HfAl (space group Cmcm, No. 63), migration of a lattice Hf atom into a neighboring V_Hf site, d = 3.25 Å, Δ(x, y, z) = (1, 0, 0) in fractional coordinates; DFT (PBEsol) (remark: not checked against measurements); migration barrier 2.37 eV
InGaZnO$_4$ quenched into the amorphous state at 3 K ps⁻¹, In atom (bonded to 6 O at 2.05 to 2.56 Å), quenched, defect-free, sample ID 3; LAK on r2SCAN geometries (remark: such values missed their lab check, which had only other elements; a learned potential made the glass); ¹¹⁵In C_Q -379 MHz
clean (110) surface of RuAl, C atom (bonded to 2 F, and to 2 Ru of the surface) of intact adsorbed CF2, adsorbed at an areal density of 1.00/nm²; r2SCAN on r2SCAN+rVV10 geometries (remark: at best metastable, as a reacted form is lower); initial-state Bader charge of C (no core hole) 0.76 e; q$_{Bader}$(C) with the core hole (hole charge included) 0.15 e; ΔN$_{Bader}$ of the adsorbate (core-hole state minus ground state, overestimates charge transfer) 1.05
Cl substituting for Si at the coincidence interface of tetragonal MoSi2(110) with Ta-terminated WC-type TaN(0001), one solute atom per 0.71 nm², matched at 4:9 surface cells, rotated by 0.1°, TaN strained by 2.8% and 2.5%; RPBE (remark: the same calculation in r2SCAN missed its lab check; an idealized interface, with no sites tried inside the TaN; the conductor would break within itself first); Rice-Wang embrittlement energy per solute atom, signed negative for embrittlers and positive for cohesion enhancers, solute ending up on the TaN fracture surface -4.93 eV